DFT results

crystal, space group, theory, formation energy per atom [eV per atom], experimental value
orthorhombic K2LiTiAs2, "Ibam, No. 72", r2SCAN+rVV10, -0.84, -
orthorhombic Pb2MgSnS5, "Cmc21, No. 36", r2SCAN+rVV10, -0.81, -
tetragonal Zr3Fe2Co, "P4/mmm, No. 123", r2SCAN meta-GGA, -0.12, -
orthorhombic Y2Ag3Ga, "Pmm2, No. 25", r2SCAN meta-GGA, -0.40, -
NiPdTe4, P2/m, r2SCAN+rVV10, -0.29, -
orthorhombic lithium metaborate dihydrate, "Pbca, No. 61", r2SCAN meta-GGA, -1.66, formation enthalpy -1627.5 kJ/mol
trigonal Nb3Fe8Pt, "P3m1, No. 156", r2SCAN meta-GGA, -0.08, -
orthorhombic Tb8CrTe13Cl, "Cmc21, No. 36", r2SCAN+rVV10, -1.61, -